Computed values

We ran HSE12 on LaCuTe in P-6m2 and found that its computed energy band gap is 0.00 eV.
We ran PET-OMAD-S (machine-learned potential) on In2Al3As4Bi in R3m and found that its V/N is 26.7 Å³/atom.
When rutile PbO2 (+1.5% (110) biaxial strain, out-of-plane dimension fixed) is calculated with r2SCAN, the strain energy is 7.706 meV atom⁻¹ and the average in-plane stress (σxx + σyy)/2 (tensile > 0) is 5.599 GPa.
We ran PBEsol on Bi2Si2O7 in C2/m (under 3 GPa) and found that its static dielectric constant is 15.8.
We ran HSE06+D3(BJ) on 1T-HfS2 in P-3m1 and found that its computed energy band gap is 1.84 eV. As measured, it has a band gap of 1.96 eV (indirect).
We ran r2SCAN+D3(BJ)-ATM on chalcopyrite CuGaSe2 (+1.6% strain along [100], no Poisson relaxation) and found that its strain energy is 1.680 meV atom⁻¹ and its σ_uniaxial (tensile > 0) is 1.548 GPa.
We ran PBEsol on Mg2Zn5STe6 in R3m and found that its harmonic mean of the directional hole effective masses is 0.240 m₀, its Hill shear modulus is 18.11 GPa, its polycrystalline Young's modulus (Hill) is 48.15 GPa, its elastic tensor component C11 is 75.33 GPa and its elastic tensor component C12 is 33.22 GPa.
When La3CSb in Pm-3m is calculated with MS1, the formation energy per atom is -0.60 eV atom⁻¹.
When NaAgIn2S2Te2 in C2 is calculated with r2SCAN (remark: without LO-TO splitting), the ω_max(Γ) is 301 cm⁻¹.
We ran rVV10 on In3Ga3S3TeSe2 in P31m (remark: doubtful: the gap is so narrow that the bands may be inverted) and found that its CBM effective mass is 0.34 m₀.
We ran PBEsol on HfZrPd2 in Pmmm (in the HfZrAu2 lattice) and found that its EPC constant λ is 0.845 and its electron mean free path (EMFP) at 300 K is 3.099 nm.
We ran r2SCAN on Mg2Sc2Ni in I4/mmm (-1% equibiaxial strain in (001)) and found that its lattice constant a is 3.174 Å, its c-axis lattice parameter is 19.90 Å, its density is 3.268 g/cm3, its average distance from each atom to its closest neighbor is 2.877 Å, its shortest Ni–neighbor distance in the first coordination shell is 2.711 Å and its longest Ni bond length in the first coordination shell is 2.711 Å.
We ran GLLB-SC on rutile SnO2 in P4_2/mnm (under 10 GPa) and found that its CBM effective mass is 0.27 m₀. When SnO2 (P42/mnm) at ambient pressure is measured, the electron mass is 0.3 m_e (density-of-states).
When Rh2ZnIn in P4/mmm (+1% equibiaxial strain in (110)) is calculated with PET-OMat-S (machine-learned potential), the strain energy is 2.558 meV atom⁻¹ and the average in-plane stress (σxx + σyy)/2 (tensile > 0) is 2.615 GPa.
When AlB3N4 in P-4m2 (uniaxially strained by +1.5% along [110]) is calculated with PBEsol, the V/N is 7.0 Å³/atom.
When CsMgBeBr5 in P1 (in the CsMgBeCl5 lattice) is calculated with MS2, the computed energy band gap is 5.22 eV.
When CaLaZnNbO6 in P1 is calculated with HSE06, the V/N is 12.5 Å³/atom.
When MgZn4SSe4 in R3m (under 3 GPa) is calculated with LDA, the computed smallest direct gap is 1.676 eV.
We ran r2SCAN on TiNiCuAl in F-43m (under 12 GPa) and found that its V/N is 12.1 Å³/atom.
When ScCo2Pb in Fm-3m is calculated with HSE03, the magnetic moment is 0.79 μB per atom.
When Cs2AuH5 in I4mm is calculated with PET-OMAD-S (machine-learned potential), the formation energy per atom is -0.21 eV atom⁻¹.
We ran PBEsol on ZnGaPS in R3m and found that its V/N is 19.7 Å³/atom.
When L12 ZrRh3 in Pm-3m (+1.2% equibiaxial strain in (111)) is calculated with r2SCAN, the D(E) averaged from about 0.2 eV below to about 0.2 eV above EF is 0.831 states/eV per atom, the average Fermi velocity is 4.591 10⁵ m/s, the strain energy is 6.387 meV atom⁻¹ and the average in-plane stress (σxx + σyy)/2 (tensile > 0) is 5.418 GPa.
When AuB3 in P-6m2 is calculated with HSE06, the D(E) averaged from about 0.2 eV below to about 0.2 eV above EF is 0.041 states/eV per atom.